WC gives a Be2 Ca1 P2(10-11) slab (P-3m1) (8.7 Å slab) an ionization energy of 3.90 eV.